When orthorhombic LuRhSe₃ (Pnma, No. 62) is calculated with DFT (r2SCAN), the bulk modulus is 87 GPa.
We ran DFT (r2SCAN) on Ni2MnIrO6 (R3) and found that its average volume per atom is 10 Å3/atom.
When rhombohedral MgNi₃GeSe₂ (R3̄m, No. 166) is calculated with DFT (r2SCAN) (remark: the magnetic order is undecided), the magnetization M is 0.1 μB/atom.
When BeCl2 (P-3m1) is calculated with hybrid DFT (HSE06), the calculated bandgap energy is 7.1 eV.
We ran r2SCAN+U+rVV10 on hexagonal LiMnI₃ (P6₃22, No. 182) and found that its calculated direct band gap is 2.82 eV.
We ran r2SCAN+rVV10 on hexagonal KAg₃HgS₃ (P6̄c2, No. 188) and found that its average volume per atom is 24 Å3/atom.
We ran optB86b-vdW on 2H-PbI2 (P-3m1) and found that its calculated bandgap energy is 2.2 eV. In the lab, it shows a band gap of 2.6 eV (300 K).
When cubic FeCo₃Rh₄ (Im3̄m, No. 229) is calculated with DFT (r2SCAN), the theoretical density is 10.25 g/cc, the energy of cohesion is 5.14 eV atom⁻¹ and the DOS at EF is 0.71 per eV per atom.